| formula | space group | system | method | result |
|---|---|---|---|---|
| InGaSSe | - | sheet, +0.75% biaxial strain in its plane | HSE06@PBE | computed VBM–CBM gap 2.45 eV |
| ordered Pd$_{5}$Se$_{0.5}$S$_{3.5}$ | P1 | -1% [010] uniaxial strain | PET-OMat-S (machine-learned potential) | strain energy E$_{s}$ 0.431 meV/atom; tension-positive uniaxial stress -0.772 GPa |
| AuGe$_{4}$ | Ccce | - | mBEEF | density of electronic states g(E) within roughly 0.2 eV on either side of the Fermi level 0.377 states/eV per atom |
| Ni3P2 | P4/mbm | at 6 GPa | DFT-PBEsol | volume 11.2 A^3/atom |